| Crystal | Symmetry | Case | Theory | Remark | Net p spin on the atom (in its PAW sphere) [electrons] |
|---|---|---|---|---|---|
| baddeleyite-type HfO2 | - | H-H pair (H_i–H_i), charge -1, spin 1/2, about Ci symmetry, nucleus: O with 4 Hf at 2.10 to 2.26 Å and 1 H at 2.37 Å, 2.37 Å from the atom with the most spin, mean of 2 alike | HSE06 | this charge is never the stable one | 0.013 |
| quartz (SiO2) | #154 | Li at an interstitial site, charge 0, spin 1/2, about C1 symmetry, nucleus: O with 2 Si at 1.60 to 1.61 Å, 3.46 Å from the atom with the most spin | HSE06 | this charge is never the stable one; its structure isn't quite that of the measured centre | 0.005 |
| beta-Si3N4 | - | Ta at an interstitial site, charge +2, spin 3/2, about S6 symmetry, nucleus: N with 3 Si at 1.77 to 1.79 Å and 1 Ta at 2.37 Å, 2.37 Å from the atom with the most spin, mean of 6 alike | HSE06 | - | -0.009 |
| α-Al2O3 | #167 | As at the Al position, charge -1, spin 1/2, about C3 symmetry, nucleus: O with 3 Al at 1.79 to 1.89 Å, 2.59 Å from the atom with the most spin, mean of 3 alike | HSE06 | - | 0.027 |